underdense amorphous InGaZnO₄ of density 5.53 g/cm³, hydroxyl's O at interstitial H (charge +1) by r²SCAN ΔSCF (remark: a learned potential made the glass; without the cell's charged background, about 0.2 eV higher per unit of positive charge; some sites aren't minima in HSE06; some sites include a lasting rearrangement of the glass) -> O 1s BE shift vs. the defect-free film's O mean (average of the 3 sites with 3 In as bonded neighbors) 1.27 eV, mean O 1s binding-energy shift of the 4 sites coordinated by 1 In and 1 Ga, referenced to the mean for O in the defect-free film 1.69 eV, O 1s XPS binding-energy shift from the element's average in the defect-free film (mean over the 3 sites with a bonding environment of 1 In, 1 Ga and 1 Zn) 1.78 eV